Computed values

## TiAlCu₆ (Pmm2)
LDA results
mean density of states in a window of roughly ±0.4 eV centred on E_F: 0.461 states/eV per atom

## NiSi (Pmmn), Pd substituting for Ni, 1 in 16
MS0 results
mean density of states in a window of roughly ±0.4 eV centred on E_F: 0.261 states/eV per atom

## MgSnIn₄Se₈ (R3m)
TM results
mean density of states in a window of roughly ±0.4 eV centred on E_F: 0.209 states/eV per atom

## Ti3MoNi4Si4 (Pm)
BLYP results
mean density of states in a window of roughly ±0.4 eV centred on E_F: 0.635 states/eV per atom

## MgYSc₂Zn₄ (R3̄m), substitutional La impurity at the Y site (La_Y), doped with 25% lanthanum
r2SCAN+D3(BJ)-ATM+SOC results
mean density of states in a window of roughly ±0.4 eV centred on E_F: 0.586 states/eV per atom

## MgScNi (P4/mmm)
LDA results
mean density of states in a window of roughly ±0.4 eV centred on E_F: 0.659 states/eV per atom

## HfPd₂Cu (Pmmn), substitutional Ti impurity at the Hf site (Ti_Hf), substituted fraction x = 1/8
r2SCAN results
mean density of states in a window of roughly ±0.4 eV centred on E_F: 0.409 states/eV per atom

## SrRhCoSi2 (I-4m2), Sn substituting for Si, 1 in 10
r2SCAN+rVV10 results
mean density of states in a window of roughly ±0.4 eV centred on E_F: 0.395 states/eV per atom

## ScHfMo₄ (F4̄3m)
HSE06 results
mean density of states in a window of roughly ±0.4 eV centred on E_F: 0.673 states/eV per atom

## SrIn₅ (P6/mmm), neutral Sr vacancy defect (Vac_Sr), 36-atom simulation cell
HISS results
remark: doubtful
mean density of states in a window of roughly ±0.4 eV centred on E_F: 0.417 states/eV per atom

## TiAl3-type VPt₃, substitutional Pd impurity at the Pt site (Pd_Pt) (site 1 of 2), substituted fraction x = 1/24
HSE06 results
mean density of states in a window of roughly ±0.4 eV centred on E_F: 0.583 states/eV per atom
spin polarization around the Fermi energy: 37.53 %
M_tot per cell: 9.831 Bohr magnetons
max. atomic spin moment m_s: 1.920 Bohr magnetons

## A15 Nb₃Sn, substitutional Zn impurity at the Sn site (Zn_Sn), substituted fraction x = 1/8
r2SCAN results
remark: doubtful: the average over energy may be far from the value at the Fermi level itself, and can even change the other way
mean density of states in a window of roughly ±0.4 eV centred on E_F: 1.131 states/eV per atom